Simulation summary

rhombohedral F1 O9 Pb2 Sb3 in R-3 was studied in HSE06+D3, where its ΔHf equals -1.49 eV atom⁻¹.
orthorhombic N17 Nb16 in Pmm2 was studied in DFT (r2SCAN), where its ΔHf equals -1.30 eV atom⁻¹.
Within DFT (r2SCAN), tetragonal Ca1 Ge1 Mn2 Na2 O12 V2 in I4_1/acd is found to have a ΔHf of -2.43 eV atom⁻¹.
Within HSEsol, monoclinic Ga1 Mg8 Se12 Zn3 in Cm is found to have a ΔHf of -1.16 eV atom⁻¹.
Within r2SCAN+rVV10, CuSbP2 in I-42d is found to have a ΔHf of 0.05 eV atom⁻¹.
orthorhombic Cl1 Sc1 Si3 Zr1 in Cmcm was studied in DFT (r2SCAN), where its ΔHf equals -1.01 eV atom⁻¹.
ScI4 in P-1 was studied in vdW-DF-cx, where its ΔHf equals -0.97 eV atom⁻¹.
Within DFT (r2SCAN), Sr2ThIr8PbGe6Si2 in P4mm is found to have a ΔHf of -0.65 eV atom⁻¹.